Calculated properties

Within DFT (PBE), HfNiSi₄ in No. 38 (at 4 GPa) is found to have a cell parameter a of 3.645 Å, a lattice parameter b of 3.590 Å, a c-axis length of 12.96 Å, a density of 6.845 g/cm³ and a ⟨dNN⟩ of 2.482 Å. CoCuSn2 in P-3m1 (-2.4% biaxial strain in the (11-20) plane) was studied in DFT (PBEsol), where its cell parameter a equals 3.929 Å, its c-axis length equals 4.922 Å, its density equals 8.866 g/cm³, its ⟨dNN⟩ equals 2.505 Å, its shortest Cu–neighbor distance in the first coordination shell equals 2.461 Å and its longest Cu–neighbour distance in the first coordination sphere equals 2.660 Å. W₆Mn₆C in No. 227 was studied in DFT (PBE), where its cell parameter a equals 10.98 Å. YFeNi4O8 in F-43m was studied in DFT (PBE), where its cell parameter a equals 8.481 Å, its density equals 5.526 g/cm³ and its ⟨dNN⟩ equals 1.981 Å.